Simulation summary

Q: What does r2SCAN+rVV10 with HSE06 band edges give for RuO2(110)/ML InSe (remark: this method failed a lab check: a barrier's change between two contacts, against spectra)?
A: The electron barrier is 1.14 eV and the hole barrier is 1.27 eV.

Task: estimate the r2SCAN+rVV10 with HSE06 band edges result for a film of Au(111) [Fm-3m] on Au2O3(010) [Fdd2] (remark: this method failed a lab check: a barrier's change between two metals on one substrate).
Answer: electron barrier 1.37 eV and hole barrier 1.13 eV